First-principles data

compound; symmetry; system; theory; magnetic moment [Bohr magnetons per atom]
CaMgCoGa2; P4/mmm; -; PBEsol; 0.04
Fe2YO; No. 74; under uniaxial strain of -1% in the [010] direction; r2SCAN; 0.04